Computed values

SCAN predicts that a slab cut parallel to the (100) plane of TaAs (~9 Å thick, outermost As replaced by Si) has a density of states within about 0.2 eV of the Fermi level of 0.621 states/eV per atom.

DFT-PBE predicts that a (110)-oriented surface of RuNi in P4/mmm (9.2 Å thin film) has a density of states within about 0.2 eV of the Fermi level of 1.601 states/eV per atom.

DFT-PBEsol predicts that a (010)-oriented surface of ordered Sb2Se1.5Te1.5 in C2/m (4.1 Å thin film) has a surface energy of 0.24 J/m².

DFT-PBE predicts that an oxygen-on-nitrogen substitution in Sr2NCl in R-3m (sublattice concentration 1/7) has a substitution energy of -2.87 eV.

MACE-MPA-0 (machine-learned potential) predicts that the neutral chlorine self-interstitial in CaFCl in P4/nmm ((001) biaxial strain ε = +0.75%, 24-atom cell, relative to the pure elements) has a defect formation energy of 2.71 eV.

PET-OMat-S (machine-learned potential) predicts that the (010) surface of In3PSb2 in Imm2 (20.1 Å film) has a surface energy of 0.34 J/m².

SevenNet-l3i5+D3(BJ) (machine-learned potential) predicts that a neutral Al-on-Ga antisite in GaAlO3 in R-3 (40-atom cell, from the pure elements) has a defect formation energy of -2.91 eV.

PET-OMAD-S (machine-learned potential) gives YGa2AlN4 in P2/m a volume of 10.5 Å³ per atom.

DFT-PBE predicts that the (001) surface of Ca2Bi in I4/mmm (8.5 Å film) has a surface energy of 0.42 J/m².

DFT-PBEsol gives a (11-20)-oriented surface of LiGaGe in P63mc (6.3 Å thin film) a calculated band gap of 0.00 eV.

DFT (LDA) gives Cu3Se2 in P-421m a density of states within about 0.4 eV of the Fermi level of 0.562 states/eV per atom.

DFT (LDA) gives Ga2AlAs3 in P3m1 (remark: doubtful: it includes the strain energy of another functional's geometry) an energy of formation of -0.38 eV per atom.

DFT-PBE gives a (110)-oriented surface of FeCu in P4/mmm (5.2 Å thin film) a work function of 4.22 eV.

DFT-PBEsol gives Cu substituting for Ir in IrCo3GeSi3 in R3 (1 in 4) a lattice constant a of 6.363 Å, a lattice constant c of 7.909 Å, a mean distance from the doped site to its 13 nearest neighbours of 2.572 Å and a change in volume per atom of -0.558 %.

DFT-r2SCAN predicts that a (001)-oriented surface of B1 CaTe (18.9 Å thin film) (remark: doubtful: it includes the strain energy of another functional's geometry) has a surface energy of 0.34 J/m².

DFT-PBE gives a (11-20)-oriented surface of V2CSi in R-3m (7.2 Å thin film) a work function of 3.95 eV.